Computed values

Within PET-MAD-S 1.6 (machine-learned potential), In2AsSb [P-4m2] is found to have a volume of 25.3 Å³/atom.

Within PBE+U, Rb2Mn6O7 [P42/mnm] is found to have a volume of 15.3 Å³/atom.

Within r²SCAN+rVV10, WReS6 [P4/m] is found to have a volume of 20.4 Å³/atom.

SnCuO₂ [P4/nmm] was studied in rev-vdW-DF2, where its volume equals 14.7 Å³/atom.